First-principles data

In-on-Hf substitutional defect near the amorphous HfO<sub>2</sub>/amorphous InGaZn<sub>4</sub>O<sub>7</sub> heterointerface, 6.0 Å into the amorphous HfO2 from interface 2, at a site bonded to 6 O
functional: r2SCAN meta-GGA
remark: one site in one model; a metastable level in HSE06; the same calculation in HSE06 missed its lab check
0/-1 CTL referenced to the VBM of amorphous InGaZn<sub>4</sub>O<sub>7</sub>: 0.47 eV

N_O with added H near the a-Al<sub>2</sub>O<sub>3</sub>/a-InGaZn<sub>4</sub>O<sub>7</sub> interface, 2.2 Å into the amorphous InGaZn4O7 from interface 1
functional: TASK
remark: one site in one model; one charge is only metastable; the glass itself may hold the carrier; the passivant doesn't stay bonded at the defect; its depth differs with its charge; the same calculation in HSE06 missed its lab check
+2/+1 CTL referenced to the VBM of amorphous InGaZn<sub>4</sub>O<sub>7</sub>: -0.08 eV